Simulation summary

At the DFT (PBEsol) level, Mg3ZnSe4 [Cm] shows a mean separation ⟨d⟩ between zinc and its 4 closest neighbors of 2.477 Å and a mean separation ⟨d⟩ between magnesium and its 4 closest neighbors of 2.561 Å.